Simulation summary

HgGeSe (space group P3m1)
functional: r2SCAN+rVV10 shifted to the HSE06 gap
refractive index at 589 nm (across c): 4.85
refractive index at 589 nm (along c): 4.47

Sr2ScO3I (space group P4/nmm)
functional: r2SCAN shifted to the HSE06 gap with spin–orbit coupling
refractive index at 589 nm (across c): 2.00
refractive index at 589 nm (along c): 2.03

ZnRhPuO6 (space group P-31c)
functional: r2SCAN shifted to the HSE06 gap
refractive index at 589 nm (across c): 3.69
refractive index at 589 nm (along c): 3.05

Cr2Te2Se (space group R-3m)
functional: r2SCAN+rVV10 shifted to the HSE06 gap
refractive index at 589 nm (across c): 4.78
refractive index at 589 nm (along c): 3.82